Computed values

TiV2Sb [Ama2] by DFT (r2SCAN) -> density ρ 7.194 g cm⁻³, ⟨d_NN⟩ 2.562 angstrom, lattice parameter a 5.022 angstrom, lattice parameter b 7.049 angstrom, c lattice constant 7.081 angstrom, V-site bond length averaged over the 14 nearest neighbours 2.906 angstrom